formula  space group  case  theory  remark  result
GaAs (gallium arsenide)  -  Ga-site Ag, defects of charge -2 at 1 × 10²⁰ cm⁻³, no scattering by free electrons or holes  PBEsol (partly with r²SCAN force constants) + T-matrix and Boltzmann transport  the same calculation in r2SCAN missed its lab check on dopants that give free carriers  mean phonon-defect scattering rate from the mass change alone (0.5 THz) 0.0043 ns⁻¹; mean phonon-defect scattering rate from the mass change alone (1 THz) 0.10 ns⁻¹; mean phonon-defect scattering rate from the mass change alone (1.5 THz) 1.4 ns⁻¹; mean phonon-defect scattering rate from the mass change alone (2 THz) 10 ns⁻¹; mean phonon-defect scattering rate from the mass change alone (3 THz) 7.0 ns⁻¹; mean phonon-defect scattering rate from the mass change alone (4 THz) 2.0 ns⁻¹
clean (001)-oriented C54 TiSi2 surface  -  O atom (bonded to Ru, and to Si and Ti of the surface; one of 2 alike) of intact adsorbed RuO4, coverage 0.64 × 10¹⁴ cm⁻²  PBEsol ΔSCF on r²SCAN+rVV10 geometries  its lab check passed, but had no case like this; the thin slab distorts; the surface is metastable, as it has a lower form; partly dissociated, with a bond stretched by over 18%; at best metastable, as a reacted form is lower; a bond of the surface opens  core-level O 1s binding energy (from the Fermi level, calibrated to one measured line) 530.53 eV
the aqueous cleavage of the Ge-Cl bond of Ge(OH)3-Cl by HF with H3O⁺  -  3 further explicit waters, etchant at 1 mol/L, its parts already together, associative path  ωB97M-V/SMD//B3LYP-D4  this method missed its lab check  gas-phase electronic part of the Gibbs energy barrier at 25 °C 6.5 kJ/mol; continuum solvation part of the Gibbs energy barrier at 25 °C -44.9 kJ/mol; zero-point part of the Gibbs energy barrier at 25 °C 24.4 kJ/mol; thermal enthalpy part of the Gibbs energy barrier at 25 °C -3.4 kJ/mol; entropic (-TΔS) part of the Gibbs energy barrier at 25 °C 60.7 kJ/mol
(101) surface of α-cristobalite SiO2 with 4.9 Q³ silanols/nm²  -  band of the bend of CH bonded to two C and Hf (the 6th highest in wavenumber of 6 such; 3 modes per cell) at the reacting site after the step O-H* + HfCp(NMe2)3 → O-Hf(C5H5)(NMe2)2* + HNMe2, cell area 1.6 nm²  r²SCAN+rVV10  not checked against measurements; the product may have lower forms  infrared intensity (per cell, field normal to the surface) 43 km/mol
monoclinic HfO2  P21/c  Na on Hf's site, net spin 0 μB at charge -1 and 1 μB at charge -2  HISS  one charge is never the lowest (negative U); the carrier changes its orbital on the way; one vibration describes it poorly; the host also self-traps holes; such barriers missed their lab check, and real ones can be far lower  classical capture barrier from the configuration-coordinate curves (hole capture at charge -2) 0.95 eV
the reaction Rh(C2H4)2Cp(g) + 2 Al(CH3)3(g) → RhAl(s) + AlCp(g) + 3/2 CH2CHCCH(g) + 2 C2H4(g) + 6 H2(g)  -  -  ωB97M-V with measured sublimation enthalpies and rev-vdW-DF2's formation energy of the solid  this method missed its lab check  reaction enthalpy at 298 K 4.44 eV
bixbyite indium(III) oxide  Ia-3, #206  vacancy-mediated N diffusion on the O sublattice, path: the lowest for long-range travel, charge +1  DFT (r2SCAN)  a rival form or path lies close; not checked against measurements  migration volume (positive if pressure raises the barrier) 4.2 Å³; slope of the migration barrier with tensile biaxial strain in the (001) plane (minimum over orientations) -103 meV/%; slope of the migration barrier with tensile biaxial strain in the (001) plane (maximum over orientations) -4 meV/%; slope of the migration barrier with tensile strain under uniaxial stress along [110] (minimum over orientations) -62 meV/%; slope of the migration barrier with tensile strain under uniaxial stress along [110] (maximum over orientations) 8 meV/%
gaseous SBr  -  name: sulfur monobromide  PBE0-D3(BJ)//ωB97X-D3(BJ)  not checked against measurements  vertical ionization energy 9.40 eV; vertical electron affinity 2.28 eV; adiabatic electron affinity 2.39 eV; anion vertical detachment energy 2.49 eV
the reaction CH3NH* → CH3N* + H* on Co/Si-terminated CoSi2(110)  -  -  harmonic transition-state theory on r²SCAN+rVV10//rev-vdW-DF2  the same calculation in rev-vdW-DF2 missed its lab check on barriers  log10 of the forward rate constant in s⁻¹ (200 °C) 2.9; log10 of the forward rate constant in s⁻¹ (300 °C) 4.7; log10 of the forward rate constant in s⁻¹ (400 °C) 6.0; log10 of the backward rate constant in s⁻¹ (300 °C, per site at unit coverages) 3.1
a-InGaZnO (In:Ga:Zn = 4:1:1)  -  O atom (bonded to 3 In at 2.05 to 2.08 Å), melt-quench model no. 1, without defects  HSE06 on r²SCAN geometries  such values missed their lab check; a learned potential made the glass  quadrupole coupling C_Q of ¹⁷O 6.79 MHz
neutral Cl atom interacting with a neutral Ta atom in vacuum  -  pair energy minus the sum of the isolated-atom energies, lowest state found  scalar-relativistic CCSD(T)  not checked against measurements  interaction energy (0.4 Å apart) 3352.9 eV; interaction energy (0.45 Å apart) 2359.6 eV; interaction energy (0.5 Å apart) 1687.2 eV; interaction energy (0.6 Å apart) 921.1 eV; interaction energy (0.7 Å apart) 544.1 eV; interaction energy (0.8 Å apart) 333.8 eV
Si(100)-(2×1), with one H on each dimer atom  -  reaction Si-H* + PH2(tBu) → Si-PH(tBu)* + H2 (PH2(tBu) = (tert-butyl)phosphine), 1.18 nm² cell, gas at 10 Pa  transition-state theory on optB88-vdW//r²SCAN+rVV10  r2SCAN+rVV10 missed its lab check on sticking probabilities; with estimated vibrations  log10 of the net rate per site in s⁻¹, ignoring competing reactions (150 °C) -17.5; log10 of the net rate per site in s⁻¹, ignoring competing reactions (250 °C) -14.2; log10 of the net rate per site in s⁻¹, ignoring competing reactions (350 °C) -11.9; log10 of the net rate per site in s⁻¹, ignoring competing reactions (450 °C) -10.2
InGaZnO4 (IGZO)  P2/m, #10  Ga-site Os, no cation disorder, net spin moment per supercell 2 μB in charge state +3 and 1 μB in charge state +2  DFT (r2SCAN)  the carrier changes its orbital on the way; from an extrapolated curve; such barriers missed their lab check, and real ones can be far lower  classical capture barrier from the configuration-coordinate curves (electron capture at charge +3) 0.09 eV
amorphous In-Ga-Zn oxide (In:Ga:Zn = 1:2:1)  -  O atom (bonded to 2 In and 1 Ga; 3.38 Å from the defect) at interstitial H (charge -1; as a hydroxyl; nearest metals Ga at 2.5 Å, Ga at 2.6 Å, Ga at 2.9 Å, Ga at 3.0 Å and Zn at 3.2 Å)  LAK on r²SCAN geometries  such values missed their lab check; a learned potential made the glass; metals trap two of the electrons, and in HSE06 such forms are almost never as stable as charge +1  quadrupole coupling C_Q of ¹⁷O 4.61 MHz
Al (aluminum)  Fm-3m, #225  brittle cleavage on a (111) plane containing an interstitial hydrogen layer, hydrogen sheet of 14.52 atoms per nm², i.e. 1 per primitive 1×1 cell, uncharged cell, split between atomic planes separated by 2.30 Å, surface then relaxed with the hydrogen on it  DFT (r2SCAN)  -  Bader charge of H -0.94 e; shortest H-Al distance 1.918 Å; height of H above the outermost host atom 1.01 Å
process e⁻ + V(SH) → V⁻ + SH (DEA, gas phase)  -  -  ωB97M-V//ωB97X-D3(BJ)  not checked against measurements  thermochemical threshold energy at 0 K 2.68 eV
Ir (iridium)  Fm-3m, #225  substrate-free layer, 1.16 nm thick, parallel to the (100) plane, thickness: 6 atomic layers, top-side adsorbate: ordered Cl at 6.7 atoms/nm², temperature: 300 K, transport direction: [001]  PBEsol on rescaled r²SCAN geometries  not checked against measurements  ballistic conductance per width 19.0 G₀/nm; ballistic conductance per cross-sectional area 1.28 ×10¹⁵ S/m²; ratio to the bulk's ballistic conductance per area 0.621; ratio to the bulk's conductivity (at the same constant relaxation time) 0.396; ratio to the clean film's ballistic conductance (along the same crystal direction) 0.724
HF surface species on a NiSi2(111) slab with silicon termination  -  -  rev-vdW-DF2  this method missed its lab check on binding energies  harmonic free energy of adsorption at 10 Pa (200 °C) 0.72 eV; harmonic free energy of adsorption at 10 Pa (300 °C) 0.90 eV; harmonic free energy of adsorption at 10 Pa (400 °C) 1.08 eV
intermediate in the aqueous cleavage of the Si-O bond of Si(OSiH3)2(CH3)-OSiH3 (a cluster model of a low-k organosilicate) by OH⁻ with N(CH3)4⁺  -  3 further explicit waters, etchant at 1 mol/L, its parts already together, associative path; at this point: adduct  ωB97M-V/SMD//B3LYP-D4  -  Si-O Wiberg bond order (bond to the leaving group) 0.65; intrinsic atomic orbital charge on the central Si 1.74 e; intrinsic atomic orbital charge on the leaving O -1.00 e
gaseous PCl2(OtBu)  -  name: (tert-butoxy)dichlorophosphine  r²SCAN-D4//ωB97X-D3(BJ)  not checked against measurements  vertical ionization energy 9.38 eV; adiabatic ionization energy 8.52 eV; adiabatic electron affinity 1.10 eV; anion vertical detachment energy 3.10 eV
neutral Zn atom interacting with a neutral Y atom in vacuum  -  lowest-energy state found, classical scattering from the repulsive branch, as a function of c.m. collision energy  scalar-relativistic PBE0  not checked against measurements  momentum-transfer cross section (at 100 eV) 4.11 Å²; momentum-transfer cross section (at 300 eV) 2.50 Å²; momentum-transfer cross section (at 1000 eV) 1.39 Å²; momentum-transfer cross section (at 3000 eV) 0.739 Å²
a-InGaZnO (In:Ga:Zn = 3:1:1)  -  In atom (bonded to 5 O and 1 H; to 6 O without the defect; 1.83 Å from the defect) at an O vacancy holding one H (charge -1; as H on metal; the missing O was bonded to 3 In; nearest metals In at 1.8 Å, In at 2.0 Å, In at 2.5 Å, Zn at 2.6 Å and In at 3.6 Å)  LAK on r²SCAN geometries  such values missed their lab check, which had only other elements; a learned potential made the glass; metals trap two of the electrons, and in HSE06 such forms are almost never as stable as charge +1  quadrupole coupling C_Q of ¹¹⁵In 132 MHz
Pt  Fm-3m  slip by 1/6[11-2] on (111), beside an intrinsic fault, as in twinning  DFT (r2SCAN)  not checked against measurements  unstable stacking fault energy (relaxed only along the normal, relative to the perfect crystal) 416 mJ/m²; fraction of the slip at the energy's maximum (relaxed only along the normal) 0.5; greatest restoring stress (relaxed only along the normal) 1.81 GPa; fault energy after the whole slip (relaxed only along the normal, relative to the perfect crystal) 338 mJ/m²
In-substituted wurtzite GaN (16.7% cation-site substitution)  -  (0001) epitaxial film, +2% biaxial strain, alloy modeled by one Ga40In8N48 SQS  DFT-LDA  not checked against measurements  static permittivity perpendicular to c (at fixed strain) 11.01; static permittivity along c (at fixed strain) 11.76
aqueous conversion of [In(SO4)(OH)(H2O)4] (octahedral, singlet, ligand bound by 1 sulfuryl O) to [In(SO4)(OH)(H2O)5] (pentagonal bipyramidal, singlet, ligand bound by 1 sulfuryl O)  -  balanced by liquid water; ligand, in any protonation state: sulfate  ωB97M-V/SMD//B3LYP-D4 with 12 explicit outer waters and a learned potential's vibrations  not checked against measurements; unsure by about 10 kJ/mol  standard Gibbs energy change at 25 °C 26.0 kJ/mol
H⁻ formation from gaseous Rh(O)H2 by electron-induced ion-pair dissociation, leaving Rh(O)H⁺  -  -  CCSD(T)//ωB97X-D3(BJ)  not checked against measurements; some of this molecule's thresholds have a large triples correction  thermochemical threshold energy at 0 K 10.92 eV
amorphous In-Zn oxide (In:Zn = 1:1)  -  O atom (of a hydroxyl; neighbours Zn at 2.06 Å (which has 4 O), In at 2.28 Å (6 O), In at 2.29 Å (6 O); H at 0.972 Å; 0.97 Å from the defect) at interstitial H (charge +1; as a hydroxyl; nearest metals Zn at 2.5 Å, In at 2.6 Å, In at 2.6 Å, Zn at 2.6 Å and Zn at 2.9 Å)  LAK on r²SCAN geometries  such values missed their lab check; a learned potential made the glass; includes a lasting rearrangement of the glass  quadrupole coupling C_Q of ¹⁷O -6.00 MHz; field-gradient asymmetry η 0.26
the reaction SiHF3* → SiF3* + H* on Si-terminated tetragonal MoSi2(112)  -  -  r²SCAN+rVV10//rev-vdW-DF2  the same calculation in rev-vdW-DF2 missed its lab check  activation barrier from the adsorbed reactant 0.72 eV; energy of the transition state relative to the gas-phase reactant 0.45 eV
an isolated pair of neutral Cs and W atoms  -  lowest electronic state found, relative to the separate atoms  scalar-relativistic MP2  not checked against measurements; lacks spin-orbit coupling, which matters here  interaction energy (2 Å apart) 5.173 eV; interaction energy (2.2 Å apart) 2.010 eV; interaction energy (2.4 Å apart) 0.645 eV
the reaction Al(C2H5)3* → Al(C2H5)2* + C2H5* on Al-terminated θ-CuAl2(001) precovered with 4.1 C2H5 per nm²  -  1.46 nm² cell  harmonic transition-state theory on RPBE//rev-vdW-DF2  the layer rearranges into a higher form than its reference, and a lower one may exist; getting through the layer probably has a higher barrier; may be too fast, as any rise to the separated fragments isn't counted  log10 of the reaction probability per collision from the gas (300 °C, if the layer doesn't block it) -26.2
gaseous MoCp2(NH2)2⁻  -  doublet, anion of: diamidobis(cyclopentadienyl)molybdenum  ωB97X-D3(BJ)  a ground state's spin is unsure  shortest Mo-C distance (center to ligand) 2.252 Å; longest Mo-C distance (center to ligand) 2.891 Å; Mo-N distance (center to ligand) 2.082 Å; Cp-Mo-Cp angle 119 degrees; smallest Cp-Mo-N angle 111 degrees; largest Cp-Mo-N angle 116 degrees
zinc-blende Ge0.5Si0.5  -  Si-site Pd, Δμi = 0 for all elements, relative to the elemental phases  r²SCAN with HSE06 band edges  not checked against measurements  formation energy with Fermi level in mid gap 1.16 eV; most stable charge with Fermi level in mid gap 0.00 e